First-principles data

According to PBE, B2 nickel titanium has a D(E) averaged from about 0.2 eV below to about 0.2 eV above EF of 1.415 states/eV per atom and an avg. Fermi velocity vF of 3.336 10⁵ m/s.
According to PBE, Ti2TaNbN4 (P2/m, No. 10) has a D(E) averaged from about 0.2 eV below to about 0.2 eV above EF of 0.442 states/eV per atom.
According to PW91, WMo2 (Fmmm, No. 69) (ε_biax = +0.75% in the (001) plane) has a D(E) averaged from about 0.2 eV below to about 0.2 eV above EF of 0.561 states/eV per atom and an avg. Fermi velocity vF of 7.443 10⁵ m/s.
According to GFN1-xTB (tight binding), AlB3P4 (Imm2, No. 44) has a D(E) averaged from about 0.2 eV below to about 0.2 eV above EF of 0.133 states/eV per atom.
According to PBEsol, BaSrCr2O6 (Fm-3m, No. 225) (remark: not the ground state) has a D(E) averaged from about 0.2 eV below to about 0.2 eV above EF of 0.714 states/eV per atom, a spin polarization near the Fermi level of 90.92 % and a largest on-site spin moment of 1.828 μB.
According to revPBE+D3(BJ), AgTe3 (Im-3m) (+1.5% uniaxial strain along [111]) (remark: doubtful) has a D(E) averaged from about 0.2 eV below to about 0.2 eV above EF of 0.414 states/eV per atom and an avg. Fermi velocity vF of 8.084 10⁵ m/s.
According to PBE, Fe2Ni (I4/mmm) has a D(E) averaged from about 0.2 eV below to about 0.2 eV above EF of 0.804 states/eV per atom, an avg. Fermi velocity vF of 3.584 10⁵ m/s and a largest on-site spin moment of 2.542 μB.
According to PBEsol, Ge3Si2C3 (Pm) (+0.8% biaxial strain in the (100) plane) has a D(E) averaged from about 0.2 eV below to about 0.2 eV above EF of 0.060 states/eV per atom, an energy difference ΔE with respect to the unstrained lattice of 1.098 meV per atom and an average in-plane stress (tensile positive) of 1.867 GPa.
At the PBEsol level, Mg3Pd3As4 (P-43m, No. 215) (under uniaxial strain of -0.8% in the [111] direction) shows a D(E) averaged from about 0.2 eV below to about 0.2 eV above EF of 0.535 states/eV per atom, an energy difference ΔE with respect to the unstrained lattice of 0.212 meV per atom and a uniaxial tensile stress (negative in compression) of -0.408 GPa.
According to PBE, aluminium has a D(E) averaged from about 0.2 eV below to about 0.2 eV above EF of 0.394 states/eV per atom, an avg. Fermi velocity vF of 15.04 10⁵ m/s, an arithmetic mean of the Voigt and Reuss shear moduli of 32.11 GPa, an E_Hill of 84.83 GPa, an elastic constant C11 of 115.5 GPa and an elastic constant C12 of 60.59 GPa. Experimentally, it has a shear modulus of 26 GPa (bulk), a Young's modulus of 69 GPa (bulk), a C11 of 108.2 GPa (single crystal, 293 K, isothermal) and a C12 of 61.3 GPa (cubic, single crystal, 298 K).
At the PBE level, SrAg4CTe (R3m) shows a D(E) averaged from about 0.2 eV below to about 0.2 eV above EF of 0.261 states/eV per atom.
According to rev-vdW-DF2, PtSn4 (Ccce, No. 68) (ε_biax = +1.5% in the (001) plane) (remark: doubtful) has a D(E) averaged from about 0.2 eV below to about 0.2 eV above EF of 0.379 states/eV per atom and an energy difference ΔE with respect to the unstrained lattice of 3.609 meV per atom.